First-principles data

## Al3N2P (P3m1)
r2SCAN results
formation energy per atom: -1.01 eV/atom

## Hf3ZrN (Pm-3m)
PET-OMAD-S (machine-learned potential) results
remark: without LO-TO splitting
highest Γ-point phonon frequency: 514 1/cm

## Sc3In2GaN6 (P3m1), +3.38% shear, axes [1-100] and [0001]
PET-OMat-S (machine-learned potential) results
E_strained − E_unstrained: 2.740 meV/atom
τ: 1.751 GPa

## K3AlP2 (Ibam)
DSH results
calculated smallest valence-to-conduction band gap at the same k-point: 2.049 eV